DFT results

Task: estimate the ωB97M-V//ωB97X-D3(BJ) result for the gas-phase dissociation GaMe(OSiMe3)⁺ → GaMe + OSiMe3⁺ (rearranged) (remark: not checked against measurements).
Answer: dissociation energy at 0 K 2.67 eV

Task: estimate the ωB97M-V//ωB97X-D3(BJ) result for the gas-phase dissociation Ta(NtBu)F⁻ → Ta(NtBu) + F⁻ (remark: not checked against measurements).
Answer: dissociation energy at 0 K 4.16 eV

Q: What does ωB97M-V//ωB97X-D3(BJ) give for the reaction SiOF(OH)⁺(g) → SiO(OH)⁺(g) + F(g) (remark: not checked against measurements)?
A: The dissociation energy at 0 K is 4.50 eV.

Q: What does ωB97M-V//ωB97X-D3(BJ) give for the gas-phase dissociation CrO2(OH)⁺ → CrO2 + OH⁺ (remark: not checked against measurements; the double hybrid and the other functionals disagree; unsure, as CCSD(T) disagrees)?
A: The dissociation energy at 0 K is 6.38 eV.

Task: estimate the ωB97M-V//ωB97X-D3(BJ) result for the gas-phase dissociation BMe2(CH2tBu)⁺ → BMe(CH2tBu)⁺ + CH3 (remark: not checked against measurements).
Answer: dissociation energy at 0 K 0.92 eV

Q: What does ωB97M-V//ωB97X-D3(BJ) give for MoO2Br2⁻(g) → MoO2Br⁻(g) + Br(g) (remark: not checked against measurements; unsure, as CCSD(T) disagrees; a ground state's spin is unsure)?
A: The dissociation energy at 0 K is 3.64 eV.

Task: estimate the ωB97M-V//ωB97X-D3(BJ) result for rearranged Ge(O)H⁺ → GeO⁺ + H (gas phase) (remark: not checked against measurements).
Answer: dissociation energy at 0 K 5.89 eV

Q: What does ωB97M-V//ωB97X-D3(BJ) give for the gas-phase dissociation Zn(OH)(Me-amd)⁺ → Zn(OH)⁺ + Me-amd (Me-amd: N,N'-dimethylacetamidinato) (remark: not checked against measurements)?
A: The dissociation energy at 0 K is 4.65 eV.

Task: estimate the ωB97M-V//ωB97X-D3(BJ) result for the gas-phase dissociation CrO2Br⁻ → CrOBr⁻ + O (remark: not checked against measurements; unsure, as CCSD(T) disagrees).
Answer: dissociation energy at 0 K 5.83 eV

Task: estimate the ωB97M-V//ωB97X-D3(BJ) result for the gas-phase dissociation AlMe2(O2CH)⁺ → AlMe2 + O2CH⁺ (rearranged) (remark: not checked against measurements).
Answer: dissociation energy at 0 K 4.48 eV

Task: estimate the ωB97M-V//ωB97X-D3(BJ) result for the gas-phase dissociation SnCl2(OH)⁻ → SnCl2 + OH⁻ (remark: not checked against measurements).
Answer: dissociation energy at 0 K 3.95 eV

Task: estimate the ωB97M-V//ωB97X-D3(BJ) result for anion dissociation (MoSF2⁻ → MoSF + F⁻, gas phase) (remark: not checked against measurements).
Answer: dissociation energy at 0 K 4.19 eV